Computed values

We ran r²SCAN on RuSbS [No. 14] (300 K) and found that its lattice thermal conductivity (a) is 22 W/(m K), its lattice thermal conductivity (b) is 20 W/(m K) and its lattice thermal conductivity (c) is 22 W/(m K).
We ran r²SCAN on BaCa4Co2N4 [P4/ncc] (at 300 K) and found that its lattice thermal conductivity is 4.0 W/(m K), its isotopically pure lattice thermal conductivity is 4.1 W/(m K), its lattice thermal conductivity in 100 nm grains is 2.7 W/(m K), its lattice thermal diffusivity is 2.2 mm²/s, its isochoric heat capacity is 1.85 MJ/(m³ K) and its heat capacity weighted anharmonic linewidth percent of frequency is 1.5.